DFT results

When Ti4W(010) (P21/m, No. 11) (film thickness 9.1 Å) is calculated with rev-vdW-DF2, the work function is 4.47 eV.
We ran DFT-PBEsol on a thin (10-10)-oriented layer of Pt2SnY (thickness ≈ 12 Å, Pd substituted for the outermost Pt) and found that its work function is 3.60 eV.
We ran r2SCAN+SOC on the (001) surface of Ta3Au2 (I4/mmm) (22.8 Å film) and found that its work function is 4.98 eV.
We ran DFT-r2SCAN on Al2HfPd8(001) (Immm, No. 71) (film thickness 12.2 Å) and found that its work function is 4.70 eV.